First-principles data

DFT (r2SCAN) run on tetragonal ThPtAsN (P4/nmm) finished: formation energy = -1.28 eV atom⁻¹
DFT (PBE) run on cotunnite PbCl2 finished: formation energy = -1.20 eV atom⁻¹ [experiment: formation enthalpy -359.4 kJ/mol (C23, 298.15 K)]
DFT (PBE) run on cubic Li2MgAl (F-43m) finished: formation energy = -0.12 eV atom⁻¹
DFT (r2SCAN) run on CsAsF6 (R-3m) finished: formation energy = -2.66 eV atom⁻¹
DFT (r2SCAN) run on ReIrSi3 (Pcca), no spin finished: formation energy = -0.34 eV atom⁻¹
r2SCAN+rVV10 run on orthorhombic CaIn2S4 (Imma) finished: formation energy = -1.21 eV atom⁻¹
DFT (r2SCAN) run on wurtzite ZnS finished: formation energy = -0.98 eV atom⁻¹ [experiment: ZnS (F-43m): formation enthalpy -205.98 kJ/mol (298 K, more stable of two crystalline forms)]
DFT (PBE) run on TaWMo2 (Fm-3m) finished: formation energy = -0.14 eV atom⁻¹
DFT (r2SCAN) run on orthorhombic CdCO3 (Pnma) finished: formation energy = -1.42 eV atom⁻¹ [experiment: CdCO3 (R-3c): formation enthalpy -178.2 kcal/mol (298 K)]
r2SCANh run on NaBa3NbO6 (R-3c) finished: formation energy = -2.92 eV atom⁻¹
DFT (r2SCAN) run on orthorhombic LiRhIn (Pmmm) finished: formation energy = -0.33 eV atom⁻¹
r2SCAN+rVV10 run on Cd3AsCl3 (Pnma) finished: formation energy = -0.96 eV atom⁻¹